rev-vdW-DF2 predicts that an ordered monolayer of the amine C10H6F17N (R-NH2 → RNH2*, R = 1H,1H,2H,2H-perfluorodecyl) on (110) face of bare copper (3.19 molecules per square nanometre, with 2 in the computational cell) (remark: this kind of calculation missed its lab check; such changes were mostly too negative; a thicker slab binds a little more weakly) has a work function change upon coating of -1.10 eV. optB88-vdW on rev-vdW-DF2 geometries gives an ordered monolayer of the alcohol C18H38O (R-OH → RO* + ½ H2, R = octadecyl) on (111) face of bare iridium (4.49 molecules per square nanometre, with 2 in the computational cell) (remark: this kind of calculation missed its lab check; such changes were mostly too negative; noisy by about 0.05 eV) a work function change upon coating of -1.66 eV. BEEF-vdW on rev-vdW-DF2 geometries gives an ordered monolayer of the phosphonic acid C7H9O3P (R-PO(OH)2 → RPO3H* + H*, R = benzyl, H* on a surface anion) on bare monoclinic HfO2(-111) (4.58 molecules per nm², 2 per cell) (remark: this kind of calculation missed its lab check; such changes were mostly too negative; a proton has passed between the heads, so the equation gives their average form) a ΔWF upon coating (vacuum-level offset, band bending not included) of -1.10 eV. r2SCAN+rVV10 on rev-vdW-DF2 geometries gives an ordered monolayer of the carboxylic acid C12H24O3 (R-COOH → RCOO* + H*, R = 11-hydroxyundecyl, H* on a surface anion) on unmodified AlN (10-10) surface (2.59 molecules per square nanometre, with 2 in the computational cell) (remark: this kind of calculation missed its lab check; such changes were mostly too negative) a ΔWF upon coating (vacuum-level offset, band bending not included) of -1.31 eV. BEEF-vdW on rev-vdW-DF2 geometries predicts that an ordered monolayer of the thiol C18H38S (R-SH → RS* + H*, R = octadecyl, H* on a surface anion) on bare (010) facet of the β polymorph of Ga2O3 (2.91 molecules per square nanometre, with 2 in the computational cell) (remark: this kind of calculation missed its lab check; such changes were mostly too negative) has a ΔWF upon coating (vacuum-level offset, band bending not included) of -1.02 eV. BEEF-vdW on rev-vdW-DF2 geometries gives an ordered monolayer of C6H6O (R-OH → RO* + H*, R = phenyl, H* on a surface anion) on clean monoclinic WO3(001) (3.69 molecules per square nanometre, with 2 in the computational cell) (remark: this kind of calculation missed its lab check; such changes were mostly too negative; protons moved, so the layer isn't quite the equation's product) a ΔWF upon coating (vacuum-level offset, band bending not included) of -1.26 eV. optB88-vdW on rev-vdW-DF2 geometries gives an ordered monolayer of the phosphonic acid C11H25O3P (R-PO(OH)2 → RPO3H* + H*, R = undecyl, H* on a surface anion) on uncovered (10-10) surface of hexagonal wurtzite-type ZnO (3.98 molecules per square nanometre, with 2 in the computational cell) (remark: this kind of calculation missed its lab check; such changes were mostly too negative; a proton has passed between the heads, so the equation gives their average form) a ΔWF upon coating (vacuum-level offset, band bending not included) of -0.27 eV. optB88-vdW on rev-vdW-DF2 geometries predicts that an ordered monolayer of the silanetriol C12H12O3Si (O-H* + R-Si(OH)3 → O-Si(OH)2R* + H2O, R = biphenyl-4-yl) on 4H-SiC(0001), with one OH on each top Si atom (3.49 molecules per nm², 2 per cell) (remark: this kind of calculation missed its lab check; on the hexagonally stacked one of this polytype's two terraces; such changes were mostly too negative; the silanes aren't cross-linked; the uncoated slab has two close forms, which differ in work function) has a ΔWF upon coating (vacuum-level offset, band bending not included) of -0.67 eV. optB88-vdW on rev-vdW-DF2 geometries gives an ordered monolayer of the thiol C6H6S (R-SH → RS* + ½ H2, R = phenyl) on adsorbate-free θ-phase TaN(0001) with Ta as the top layer (4.48 molecules per square nanometre, with 2 in the computational cell) (remark: this kind of calculation missed its lab check; such changes were mostly too negative; noisy by about 0.05 eV; a ring has leant over, and binds through its carbons) a work function change upon coating of -2.16 eV. rev-vdW-DF2 gives an ordered monolayer of the amine C8H19N (R-NH2 → RNH2*, R = octyl) on unmodified ZrN (100) surface (3.82 molecules per square nanometre, with 2 in the computational cell) (remark: this kind of calculation missed its lab check; such changes were mostly too negative; its size may be too small, as electrons can leak through the layer) a work function change upon coating of -1.14 eV. r2SCAN+rVV10 on rev-vdW-DF2 geometries predicts that an ordered monolayer of the carboxylic acid C13H26O2 (R-COOH → RCOO* + ½ H2, R = dodecyl) on (10-10) face of bare ruthenium (3.49 molecules per square nanometre, with 2 in the computational cell) (remark: this kind of calculation missed its lab check; such changes were mostly too negative) has a work function change upon coating of -1.21 eV. rev-vdW-DF2 predicts that an ordered monolayer of the carboxylic acid C19H38O2 (R-COOH → RCOO* + H*, R = octadecyl, H* on a surface anion) on bare tetragonal SrTiO3(001), TiO2-ended (3.3 molecules per square nanometre, with 1 in the computational cell) (remark: this kind of calculation missed its lab check; such changes were mostly too negative) has a ΔWF upon coating (vacuum-level offset, band bending not included) of -0.95 eV. optB88-vdW on rev-vdW-DF2 geometries gives an ordered monolayer of C6H6O (R-OH → RO* + ½ H2, R = phenyl) on bare RuAl(110) (3.19 molecules per nm², 2 per cell) (remark: this kind of calculation missed its lab check; r2SCAN+rVV10's magnetism here may be an artefact; such changes were mostly too negative; noisy by about 0.05 eV; a ring has leant over, and binds through its carbons) a work function change upon coating of -1.23 eV. optB88-vdW on rev-vdW-DF2 geometries gives an ordered monolayer of the thiol C18H38S (R-SH → RS* + ½ H2, R = octadecyl) on (110) face of bare niobium (3.72 molecules per square nanometre, with 2 in the computational cell) (remark: this kind of calculation missed its lab check; such changes were mostly too negative; noisy by about 0.05 eV) a work function change upon coating of -1.87 eV. rev-vdW-DF2 gives an ordered monolayer of the phosphonic acid C10H6F17O3P (R-PO(OH)2 → RPO3H* + H*, R = 1H,1H,2H,2H-perfluorodecyl, H* on a surface anion) on uncoated rutile-phase TiO2(110) (2.09 molecules per square nanometre, with 2 in the computational cell) (remark: this kind of calculation missed its lab check; sensitive to the slab's thickness; such changes were mostly too negative) a ΔWF upon coating (vacuum-level offset, band bending not included) of -0.08 eV. BEEF-vdW on rev-vdW-DF2 geometries predicts that an ordered monolayer of the carboxylic acid C7HF5O2 (R-COOH → RCOO* + ½ H2, R = pentafluorophenyl) on (111) face of bare rhodium (2.68 molecules per square nanometre, with 1 in the computational cell) (remark: this kind of calculation missed its lab check; such changes were mostly too negative) has a work function change upon coating of 0.28 eV.